LDA run on Cu19Pd [P4/mmm, No. 123] (remark: doubtful: it includes the strain energy of another functional's geometry) finished: ΔHf = -0.01 eV atom⁻¹
PBEsol+SOC run on Tl2ReCl6 [Fm-3m], (111) surface, 5.6 Å film (remark: not the ground state) finished: largest local magnetic moment (spin contribution) = 2.164 μ_B, largest magnitude of the atomic orbital moment μL = 0.080 μ_B